Calculated properties

compound & system & theory & remark & isotropic hyperfine coupling constant a$_{iso}$ for ⁶³Cu [MHz] \\
\hline
corundum (alumina) & interstitial copper atom neighboring a nitrogen-for-oxygen substitution, charge +3, spin 3/2, about C1 symmetry, nucleus: Cu with 5 O at 1.91 to 1.98 Å, 1 N at 1.93 Å and 1 Al at 2.28 Å, part of the defect, 1.93 Å from the atom with the most spin & PBEsol on HSE06 geometries & transition-metal guests' couplings missed their lab check; much of the isotropic part may be the PAW potential's error; the orbital term is left out, and may be large & -108 \\